DFT results

Mg₂HfPb intermetallic (space group P4/mmm) by MS0 => density of states within about 0.2 eV of the Fermi energy 0.445 states/eV per atom, average Fermi velocity 6.197 10⁵ m/s
HfZr₂STe₅ (space group Cm), +1% (001) biaxial strain by HSE06+D3(BJ) => density of states within about 0.2 eV of the Fermi energy 0.087 states/eV per atom
titanium tin tantalum selenide (TiSnTaSe₆) (space group P3m1) by SCAN+rVV10 => density of states within about 0.2 eV of the Fermi energy 0.318 states/eV per atom
TiSb₃P (space group Pm), uniaxial strain ε = +2% along [010] by optPBE-vdW => density of states within about 0.2 eV of the Fermi energy 0.701 states/eV per atom, uniaxial stress (+ tensile, − compressive) 1.224 GPa
Cr₂Ni₃Ir₃ intermetallic (space group Fmmm) by GGA-PBEsol => density of states within about 0.2 eV of the Fermi energy 1.069 states/eV per atom, spin polarization ratio near the Fermi energy 42.95 %, shear modulus (VRH average) 158.2 GPa, Hill-averaged Young's modulus 400.1 GPa, largest on-site spin moment 1.668 μB, Poisson's ratio from the Hill-averaged bulk and shear moduli 0.265
PtCo₂PdNi₄ intermetallic (space group Pmmm) by GGA-PBEsol => density of states within about 0.2 eV of the Fermi energy 1.444 states/eV per atom, spin polarization ratio near the Fermi energy -76.10 %, largest on-site spin moment 1.785 μB
Cu₃Ag intermetallic (space group Pmmn) by BEEF-vdW => density of states within about 0.2 eV of the Fermi energy 0.327 states/eV per atom
CoFe5 (space group Amm2), +0.8% uniaxial strain along [100] by GGA-PBEsol (remark: doubtful) => density of states within about 0.2 eV of the Fermi energy 1.166 states/eV per atom, spin polarization ratio near the Fermi energy 4.16 %, largest on-site spin moment 0.919 μB, E_strain 0.956 meV per atom, uniaxial stress (+ tensile, − compressive) 3.798 GPa
PbSiC2 (space group R3m) by rev-vdW-DF2 => density of states within about 0.2 eV of the Fermi energy 0.253 states/eV per atom
RuPd₅ intermetallic (space group C2/m) by optB88-vdW => density of states within about 0.2 eV of the Fermi energy 1.667 states/eV per atom
titanium selenide (Ti₂Se₃) (space group R3̄m) by rVV10 => density of states within about 0.2 eV of the Fermi energy 1.098 states/eV per atom
CrNi5P (space group P4/mmm) by GGA-PBEsol => density of states within about 0.2 eV of the Fermi energy 0.932 states/eV per atom, spin polarization ratio near the Fermi energy 75.04 %, largest on-site spin moment 2.347 μB, orbital part of the moment on the most strongly magnetic element 0.008 μB
Sc₂Co₃Sn₂ intermetallic (space group R3m), lattice fixed to that of Ti₂Co₃Sn₂ by GGA-PBEsol => density of states within about 0.2 eV of the Fermi energy 0.665 states/eV per atom
LaYAgAl intermetallic (space group P4mm) by AM05 => density of states within about 0.2 eV of the Fermi energy 0.764 states/eV per atom, average Fermi velocity 2.961 10⁵ m/s
Ti₅Ir intermetallic (space group C2/m) by r²SCAN => density of states within about 0.2 eV of the Fermi energy 1.344 states/eV per atom
InGeP (space group R3m) by r²SCAN+D3(BJ) => density of states within about 0.2 eV of the Fermi energy 0.287 states/eV per atom, average Fermi velocity 8.161 10⁵ m/s